DFT results

BiSb3STe5 [Pm] by MACE-MPA-0+D3(BJ) (machine-learned potential) (remark: without LO-TO splitting) => highest Γ-point phonon frequency 180 cm-1
SnSTe [P63mc], +2% strain applied along the [1-100] axis by PBEsol+D3(BJ) => N(E) within ~0.2 eV of E_F 0.283 states/eV per atom
ordered KCd0.5Zn0.5P [P-6m2] by PBEsol => V/N 25.7 Å³/atom
BaMgAlSn2 [I-4m2] by PBEsol => B_0 43 GPa